When gaseous CoBr (name: cobalt monobromide) is calculated with binary-encounter-Bethe (BEB) theory on G0W0 levels//ωB97X-D3(BJ) (remark: not checked against measurements), the σ_max (total electron-impact ionization) is 8.19 Å² and the E(σ_max) for electron-impact ionization is 88 eV.
We ran binary-encounter-Bethe (BEB) theory on G0W0 levels//ωB97X-D3(BJ) on gaseous PtO2 (name: platinum dioxide) (remark: not checked against measurements) and found that its σ_max (total electron-impact ionization) is 8.07 Å² and its E(σ_max) for electron-impact ionization is 91 eV.